First-principles data

[HSE06] 3C-SiC (space group F-43m), interstitial P (remark: a lower state may be missing; this method missed its lab check): lowest stable charge state = 0.00 e
[rev-vdW-DF2] loss of one H atom from adsorbed CH₃CHC(O)CHCHCCH to the Mo(110) surface, leaving CH₂CHC(O)CHCHCCH* and H* (remark: this method missed its lab check): transition-state energy relative to the adsorbed reactant = 0.36 eV
[r2SCAN with HSE06 band edges] m-ZrO₂, Fe substitutional on Zr (remark: a further charge may be stable; this method missed its lab check): maximum stable charge state = 2 e, lowest stable charge state = -2 e
[optB88-vdW//rev-vdW-DF2] surface step Al(Me-amd)(CH₃)₂(ads) → Al(Me-amd)(CH₃)(ads) + CH₃(ads) on the Al/Sc termination of Al₃Sc(111), Me-amd: N,N'-dimethylacetamidinate (remark: this method puts whole depositions too far uphill): reaction energy at infinite separation of the adsorbed species = -0.15 eV
[r2SCAN-D4//ωB97X-D3(BJ)] gas-phase dissociative ionization e⁻ + GaMe(NMe2) → Ga(NMe2)⁺ + CH3 + 2 e⁻ (remark: not checked against measurements): 0 K thermochemical threshold energy = 8.43 eV
[rev-vdW-DF2] Hf in place of one Ru atom in the top plane of the stepped Ru(10-15) surface (remark: this method missed its lab check on pure metals): substitution energy of Hf for Ru relative to bulk Hf and bulk Ru = -1.86 eV, solute segregation energy (zero at the corresponding site 3.9 Å deep, negative where this site is more stable) = -0.95 eV
[r²SCAN] diamond (C), substitutional Si dopant complexed with a substitutional B dopant, in its lowest form at each charge (remark: one charge would lose its carrier to a band): ε(+/0) − E_v = -0.08 eV, pressure derivative of the (+1/0) level position above the valence-band maximum = 1 meV/GPa, pressure coefficient of E_C − ε(+1/0) = 4 meV/GPa
[LAK] N_O in a stack of (001)-oriented m-HfO₂ between (001)-oriented TaN electrodes, 2.1 Å from the electrode's outer plane at interface 1, at a site bonded to 2 Hf + 1 Ta, 7.5×10¹³ per cm² (remark: one site in one model; includes a wider rearrangement of the stack; only its sign was checked against measurements): Δφ_bn (positive if EWF rises) = -0.29 eV
[HSE06] Ca-doped polar orthorhombic Hf₀.₅Zr₀.₅O₂ (Pca2₁) with Ca on 3.12% of cation sites and charge-compensating vacancies on 1.56% of O sites, stress-free, one quasi-random Zr16Hf15CaO63 cell (remark: not checked against measurements): a-axis lattice parameter = 5.259 Å, b = 5.051 Å, cell parameter c = 5.092 Å
[r2SCAN+rVV10] amorphous SiO2 with one OH group to six Si (modelled as Si36O75H6), one He atom, at one cell's bottleneck, in a ring of 11 Si and 11 O atoms, centred 1.54 Å from the nearest atom of the undisturbed glass, closest contact He to H 1.78 Å (remark: not checked against measurements; the glass is a bond-switching model): gas permeation barrier, taken as the maximum insertion energy along the easiest path through the glass with respect to the free gas = 0.22 eV, bottleneck energy of the easiest diffusion path through the glass, relative to the most stable site = 0.27 eV, zero-point energy correction to the permeation barrier = 0.04 eV
[RPBE] F at the coincidence interface of Mo(110) with TiN(001), one solute atom per 0.84 nm², matched at 12:10 surface cells, rotated by 26.2°, TiN strained by -1.9% and -4.1% (remark: the same calculation in r2SCAN missed its lab check; an idealized interface, with no sites tried inside the TiN; the fracture surfaces are metastable): Rice-Wang strengthening energy per solute atom (positive = strengthening, negative = embrittling), solute remaining on the TiN surface = -2.67 eV
[HSE06] O-site vacancy in 1:3 In:Zn amorphous oxide (cation atomic ratio) (remark: a learned potential made the glass; probably too shallow; leaves out levels buried in the valence band; some of its traps are shallow in r2SCAN, and may ionise in a larger cell): SD over sites of the filled KS defect level, q = 0 = 0.32 eV
[LC-ωPBE-D3(BJ)/SMD//B3LYP-D4] the aqueous cleavage of the Si-Si bond of SiH(SiH3)(OH)-SiH3 (a cluster model of silicon) by F⁻, 3 further explicit waters, etchant at 1 mol/L, associative path (remark: this method missed its lab check; no saddle was found, so a constrained structure stands in for it): G(TS2) − G(separated reactants) for the Si–Si bond-breaking step at 25 °C = 80.7 kJ mol⁻¹
[HSE06 ΔSCF on r2SCAN geometries] ZnO, Sn substitutional on Zn complexed with a S substitutional on O, charge +2, atom: O with 1 Sn at 2.01 Å and 3 Zn at 2.03 to 2.07 Å, 2.0 Å from the defect (remark: such values missed their lab check): O 1s core-level binding energy shift from the defect-free crystal = 1.40 eV
[scalar-relativistic MP2] pair of neutral Mo and Xe atoms in vacuum, lowest electronic state found, head-on collision, by centre-of-mass energy (remark: not checked against measurements; less sure, as one determinant describes the pair poorly): apsis of the collision at 3 eV = 2.220 Å
[HSE06] BN (space group F-43m), Sb on B's site (remark: the host's gap may be too narrow): ε(2+/+) − E_v = 3.92 eV, E_c − ε(2+/+) = 1.87 eV, ε(+/0) − E_v = 4.65 eV, E_c − ε(+/0) = 1.14 eV
[r2SCAN+SOC] Rh, r2SCAN structure: ρλ at constant λ = 3.31 ×10⁻¹⁶ Ω m²
[HSE06 on r2SCAN geometries] amorphous gallium-zinc oxide (5:1 Ga:Zn), O atom (bonded to 2 Ga and 1 Zn; 3.89 Å from the defect) at interstitial H (charge -1; as a hydroxyl; nearest metals Ga at 2.4 Å, Ga at 2.6 Å, Ga at 2.6 Å, Ga at 2.8 Å and Zn at 2.8 Å) (remark: such values missed their lab check; a learned potential made the glass; it may ionize in a larger cell; metals trap two of the electrons, and in HSE06 such forms are almost never as stable as charge +1; includes a lasting rearrangement of the glass): electric quadrupole coupling constant C_Q of the O-17 nucleus = 5.66 MHz
[B3LYP-D4/C-PCM] Si(OSiH₃)(CH₃)₂-OSiH₃ + H2O reaction (aqueous, H₃PO₄-assisted, Si-O cleavage, low-k OSG cluster model), 3 further explicit waters, etchant at 1 mol/L, direct path with no adduct (remark: this method missed its lab check): free energy rise between the two structures that determine the ωB97M-V barrier (25 °C) = 103.6 kJ mol⁻¹
[rev-vdW-DF2] (CH₃)₃CNH ligand loss from Ta((CH₃)₃CNH)(NH₃)* to give Ta(NH₃)* and (CH₃)₃CNH* on the N-terminated ε-TaN(101̄1) surface (remark: this method puts whole depositions too far uphill): reaction energy at infinite separation of the adsorbed species = 0.03 eV
[CCSD(T)//ωB97X-D3(BJ)] gaseous ScMe3, name: trimethylscandium (remark: not checked against measurements): ionisation energy (vertical) = 8.99 eV, adiabatic IE = 8.23 eV, vertical electron affinity = 0.44 eV, AEA = 0.71 eV, vertical detachment energy of the anion = 0.84 eV
[RPBE//rev-vdW-DF2] the reaction CHCH(O)CHC* → CCHCH(C)O* + H* on Ir(111) (remark: not checked against measurements): reaction energy at infinite separation of the adsorbed species = 0.04 eV
[r²SCAN] amorphous InGaZnO4, H atom (of a hydroxyl; nearest O at 0.971 and 2.20 Å; its O has Ga at 1.97 Å (which has 5 O), Ga at 2.09 Å (5 O), Zn at 2.35 Å (5 O)) at interstitial H (charge -1; as a hydroxyl; nearest metals Ga at 2.5 Å, Ga at 2.5 Å, Ga at 2.8 Å, Ga at 2.9 Å and In at 3.0 Å) (remark: such values missed their lab check, which had only other elements; a learned potential made the glass; metals trap two of the electrons, and in HSE06 such forms are almost never as stable as charge +1; includes a lasting rearrangement of the glass): ²H quadrupole coupling constant C_Q = 0.277 MHz, η_Q = 0.02
[optB88-vdW//rev-vdW-DF2] the reaction Al(CH3CH(CH2)CH3)2Br* → Al(CH3CH(CH2)CH3)Br* + CH3CH(CH2)CH3* on Al-terminated γ-TiAl(110) (remark: the same calculation in rev-vdW-DF2 missed its lab check): transition-state energy relative to the adsorbed reactant = 0.08 eV, E_TS − E(gas-phase reactant) = -1.50 eV
[BEEF-vdW on rescaled rev-vdW-DF2 geometries] W in place of one Al atom 2.4 Å below the Al(111) surface (remark: the same calculation in rev-vdW-DF2 missed its lab check on pure metals): substitution energy of W for Al relative to bulk W and bulk Al = -0.04 eV, solute segregation energy (zero at the corresponding site 4.7 Å deep, negative where this site is more stable) = 0.38 eV
[GGA-PBEsol] Mo₆₅Al₃₅ as a non-crystalline solid, melt-quenched (remark: a learned potential made the glass): typical distance from each Al atom to its closest Al neighbor = 2.63 Å, representative nearest-Mo distance for Al atoms = 2.61 Å, typical distance from each Mo atom to its closest Mo neighbor = 2.54 Å
[RPBE//rev-vdW-DF2] CH₃CH(CH₃)NC(CH₃)N on Al-terminated θ-CuAl₂(001) (remark: the same calculation in rev-vdW-DF2 missed its lab check): ΔE_f (vs. CH₄(g), NH₃(g), H₂(g)) = 4.49 eV
[ωB97M-V/C-PCM//B3LYP-D4] oxidative reaction of CH3C(O)OOH with the Si–Si linkage of the silicon model cluster SiHF₂–SiH₃ in aqueous medium, 3 further explicit waters, etchant at 1 mol/L, multistep oxidation (remark: this method missed its lab check; the change with temperature is unreliable): lg(k/s⁻¹) per bond from Eyring theory at 80 °C and c(etchant) = 1 mol/L = 0.2
[r2SCAN+rVV10] freestanding HfO₂ membrane with (010) faces and 2 cation layers, derived from the centrosymmetric Pbcn polymorph, indexed on a 4.9 × 5.7 × 5.2 Å cell, bare (remark: not checked against measurements; the k-mesh can miss a band edge): EA (bulk band edge, mean of both faces) = 2.49 eV
[RPBE on r2SCAN geometries] TiRu (space group Pm3̄m, cubic), W impurity, rich limits set by the pure elements or spontaneous vacancies, ignoring other compounds (remark: the same calculation in r2SCAN missed its lab check; this route is in doubt): activation energy for Ru-vacancy-mediated diffusion at equilibrium under Ru-rich conditions, referenced to the most stable site = 7.65 eV, equilibrium activation energy Q for diffusion via Ru vacancies in the Ti-rich limit, measured from its lowest-energy site = 5.04 eV
[PBEsol (partly with r2SCAN force constants) + T-matrix and Boltzmann transport] GaSb, Te substitutional on Sb, charge +1, no free-carrier scattering, 1e20 defects/cm³ (remark: the same calculation in r2SCAN missed its lab check on dopants that give free carriers; the defect's scattering is probably a little low; the host's gap nearly or wholly closes in this functional): suppression of the phonon thermal conductivity at room temperature = 12 %, additional thermal resistivity at room temperature = 4.4 m K/kW
[LDA] (Sc, H) co-doped anatase TiO₂ (2 Sc_Ti + 2 H_i in 8 f.u.), lowest arrangement found, stress-free, space group P-1 (remark: not checked against measurements): theoretical band-gap energy = 2.2 eV